r2SCAN meta-GGA predicts that Rh2Sc3La2 (space group C2/m, no. 12) has a magnetic polarization J of 0.025 T and a DOS spin polarization at EF of 13 %.
r2SCAN meta-GGA predicts that scheelite-type bismuth orthoarsenate has an energy spacing of the two uppermost valence bands of 0.24 eV.
r²SCAN+rVV10 predicts that C10H12N4O2SZn (space group P-1) has a Zn 3d electron count per atom (filled states) of 10, a mean energy of the filled zinc 3d states measured from the valence band edge of -5.10 eV, a C 2p electron count per atom (filled states) of 2.6, a mean energy of the filled carbon 2p states measured from the valence band edge of -5.52 eV, an O 2p electron count per atom (filled states) of 4.8 and a mean energy of the filled oxygen 2p states measured from the valence band edge of -4.19 eV.
r2SCAN meta-GGA predicts that Sr2SeF2 (space group I4/mmm, no. 139) has an E_form of -3.44 eV atom⁻¹.
r2SCAN meta-GGA predicts that La4N2Se2S (space group C2/m, no. 12) has an elastic constant C44 of 14.6 GPa, an elastic constant C55 of 13.4 GPa, an elastic constant C66 of 43.0 GPa, an elastic constant C15 of -1.0 GPa, an elastic constant C25 of -8.3 GPa and an elastic constant C35 of 3.2 GPa.
r2SCAN meta-GGA predicts that NiYP2 (space group I-4m2, no. 119) has a bulk modulus of 128 GPa.
r²SCAN+rVV10 gives TmGdH2Cl4 (space group P-6m2, no. 187) a hole effective mass mh* in the (001) plane of 2.8 m₀ and a hole effective mass along the c axis of 2.2 m₀.
r2SCAN meta-GGA gives MgMoO4 (magnesium molybdate) (space group P2/c, no. 13) a G-modulus of 38.3 GPa, a Young's modulus of elasticity of 105 GPa, a Poisson's ratio of 0.37, a crystal density of 4.18 g/cm3, a bulk modulus B of 126 GPa and a universal elastic anisotropy (AU) of 1.1.
r²SCAN+U predicts that SnInCo2O6 (space group R3, no. 146) has an elastic constant C15 of -0.3 GPa.
r2SCAN meta-GGA predicts that Sn4Ir2Ca3 (space group C2/m, no. 12) has a theoretical Eg of 0.00 eV.
r2SCAN meta-GGA predicts that PtAu2Zn6 (space group Fmmm) has an unscreened Drude plasma energy of 7.12 eV, a lowest bare plasma energy over all polarisations of 6.13 eV, a first (lowest) plasmon energy of 11.71 eV, a LSPR quality factor −ε′/ε″ (λ = 633 nm) of 1.0, a solar absorptance of an opaque sample of 26 % and a fraction of daylight transmitted by a 10-nm-thick film of 31 %.
r2SCAN meta-GGA predicts that MgZn2S3 (space group Cmc21) has an elastic constant C44 of 26.2 GPa, an elastic constant C55 of 24.5 GPa and an elastic constant C66 of 27.5 GPa.